r2SCAN+rVV10 gives Tl2MnSiS4 in P-1 a net magnetic moment μ of 0.0 μ_B/atom. DFT (r2SCAN) predicts that SrGe3S4 in Pm has a root mean square displacement (RMSD) of S along the crystallographic a axis at 298 K of 0.125 Å, a root-mean-square displacement of sulfur atoms along b at 298 K of 0.097 Å and a S c-axis RMS displacement at 298 K of 0.110 Å. r2SCAN+rVV10 gives lanthanum gold indium selenide (La2AuInSe5) in Cmc2_1 a gold electric field gradient (V_zz) of 37.3 ×10²¹ V/m², an Au-site field-gradient asymmetry parameter of 0.32, a magnitude of C_Q(Au) of 494 MHz and a highest nuclear quadrupole resonance frequency of gold of 251 MHz. DFT (r2SCAN) gives the Hf-Pt-Cu compound HfPt6Cu in P4/mmm a hafnium electric field gradient (V_zz) of -3.39 ×10²¹ V/m², a magnitude of C_Q(Hf) of 276 MHz and a highest nuclear quadrupole resonance frequency of hafnium of 59.1 MHz.